Calculated properties

1. CrMo2Cl9 [P1]: DFT (r2SCAN) computed direct gap E_g^dir 1.14 eV
2. CsLuMo2O8 [P-3m1]: hybrid DFT (HSE06) computed direct gap E_g^dir 5.73 eV, D_calc 4.04 g/cc
3. GeSi2O6 [C2]: hybrid DFT (HSE06) computed direct gap E_g^dir 6.55 eV
4. CaAs [P-62m]: HSEsol computed direct gap E_g^dir 1.51 eV, D_calc 3.70 g/cc, energy above the convex hull of competing phases -41 meV/atom
5. Y2Cu2HgTe5 [R3m]: hybrid DFT (HSE06) computed direct gap E_g^dir 1.52 eV
6. NaLaS2 (sodium lanthanum sulfide) [R-3m]: hybrid DFT (HSE06) computed direct gap E_g^dir 3.81 eV
7. LiSrBi [Pnma]: hybrid DFT (HSE06) computed direct gap E_g^dir 1.07 eV, D_calc 5.82 g/cc, energy above the convex hull of competing phases -88 meV/atom
8. LuBi2O4Br [P4/mmm]: hybrid DFT (HSE06) computed direct gap E_g^dir 2.78 eV
9. Bi3O4Br [P4/mmm]: hybrid DFT (HSE06) computed direct gap E_g^dir 2.58 eV
10. LiAgIn2S4 [I-4]: r2SCANh computed direct gap E_g^dir 2.40 eV, D_calc 4.15 g/cc, energy above the convex hull of competing phases 0 meV/atom
11. La2NiCoO6 [P21/c]: r2SCAN+U computed direct gap E_g^dir 1.10 eV
12. AgAuS [Pnma]: hybrid DFT (HSE06) computed direct gap E_g^dir 1.74 eV